Computed values

We ran r2SCAN on HSE06 geometries on the P_Si–B_Si center in alpha-quartz silica (q = -1, S = 1/2, approximately C1 symmetry) (remark: this charge is never the stable one) and found that its net unpaired spin on all boron atoms combined is 0.00 electrons, its net unpaired spin on all oxygen atoms combined is 0.48 electrons, its net unpaired spin on all phosphorus atoms combined is 0.51 electrons and its net unpaired spin on all silicon atoms combined is 0.01 electrons.
When V_B in c-boron nitride (charge state -1, S = 1, approximately Cs symmetry) is calculated with PBEsol on HSE06 geometries (remark: not a gapped ground state in this method), the net unpaired spin on all boron atoms combined is 0.04 electrons and the net unpaired spin on all nitrogen atoms combined is 1.96 electrons.